Q: What does GGA-PBEsol give for a neutral Cu antisite on the Pt site (CuPt) (site 3 of 3) in monoclinic Pt₅Cu₇ in C2/m (cell size N_atoms = 36)?
A: The mean density of states in a window of roughly ±0.4 eV centred on EF is 0.627 states/eV per atom.

Q: What does GGA-PBEsol give for a neutral Bi-on-Sn antisite in Hf4SnC2Bi in P-6m2 (32-atom cell)?
A: The mean density of states in a window of roughly ±0.4 eV centred on EF is 0.405 states/eV per atom.

Q: What does r2SCAN meta-GGA give for orthorhombic TiNbW₄N₆ in Pmm2?
A: The mean density of states in a window of roughly ±0.4 eV centred on EF is 0.414 states/eV per atom.

Task: estimate the GGA-PBEsol result for cubic SrFeO₃.
Answer: mean density of states in a window of roughly ±0.4 eV centred on EF 0.239 states/eV per atom, DOS spin polarization near EF -32.83 % and largest on-site spin moment 2.724 μB
Measurements on SrFeO3 (Pm-3m) find an ordered moment of 2.7 μB (cubic perovskite, for Fe, 77 K, stoichiometric, helical order).

Q: What does r2SCAN+SOC give for tetragonal YCu₂Ga₂ in I4/mmm?
A: The mean density of states in a window of roughly ±0.4 eV centred on EF is 0.449 states/eV per atom.

Task: estimate the AM05 result for cubic Mo₄GaSe₈.
Answer: mean density of states in a window of roughly ±0.4 eV centred on EF 0.560 states/eV per atom, DOS spin polarization near EF -7.82 % and largest on-site spin moment 0.183 μB

Task: estimate the HISS result for a neutral vacancy on the Sb sublattice (VSb) (5-fold site) in orthorhombic Sr₃Pd₄Sb₄ in Immm (cell size N_atoms = 33).
Answer: mean density of states in a window of roughly ±0.4 eV centred on EF 0.375 states/eV per atom

Task: estimate the rev-vdW-DF2 result for a neutral vacancy on the Hf sublattice (VHf) in trigonal HfZr₂TaN₄ in P3m1 (cell size N_atoms = 32).
Answer: mean density of states in a window of roughly ±0.4 eV centred on EF 0.252 states/eV per atom